Calculated properties

Task: estimate the r²SCAN result for an In_Au center in nickel gold selenide Ni₂AuSe₃ (P3̄m1, no. 164) (1 out of 6).
Answer: DOS within ~0.4 eV of EF 0.261 states/eV per atom

Q: What does HISS give for a neutral Ni-on-Nb antisite in NbNi2 (I4/mmm) (27-atom cell)?
A: The DOS within ~0.4 eV of EF is 0.378 states/eV per atom.

Q: What does r²SCAN give for the Sc-Ni-Ga compound ScNi₃Ga₂ (P6₃/mmc, no. 194)?
A: The DOS within ~0.4 eV of EF is 0.465 states/eV per atom.

Task: estimate the SOGGA11 result for Zr5Se4 (I4/m) (remark: doubtful: it includes the strain energy of another functional's geometry).
Answer: enthalpy of formation -1.3 eV per atom

Task: estimate the PET-OMAD-S (machine-learned potential) result for W substituting for Ta (next to 6 N) in Ta2Nb4CN5 (Pmm2) (1 in 8).
Answer: substitutional energy 1.6 eV

Q: What does HSE give for the calcium copper oxide CaCuO₂ (Cmmm, no. 65)?
A: The DOS within ~0.4 eV of EF is 0.161 states/eV per atom.

Task: estimate the r2SCAN+D3(BJ)+SOC result for a sheet of ordered MoS₁.₅Te₀.₅ (P2/m, no. 10) (1-layer) (remark: doubtful: it includes the strain energy of another functional's geometry).
Answer: enthalpy of formation -0.8 eV per atom

Task: estimate the GGA-PBEsol result for a Si_Ga center (site 1 of 4) in ordered GaP₀.₇₅As₀.₂₅ (Pm, no. 6) (1 out of 16) (remark: doubtful).
Answer: substitutional energy 0.8 eV